First-principles data

formula; space group; method; shear modulus G [GPa]; tensile modulus [GPa]
Ca5Si2Bi; No. 140; r²SCAN; 33; 78